Calculations on C6H8P2O4 in #14 with r2SCAN+D4 yield an enthalpy of formation of -0.4 eV per atom.
Calculations on Cs3AsS4 in #217 with DFT-LDA yield an enthalpy of formation of -0.9 eV per atom.
With MACE-MPA-0 (machine-learned potential), we obtain for V6MnCo in #65 (ordered variant in Cmmm) an enthalpy of formation of -0.1 eV per atom.
Calculations on YScTe4 in #15 with mBEEF (remark: doubtful: it includes the strain energy of another functional's geometry) yield an enthalpy of formation of -1.2 eV per atom.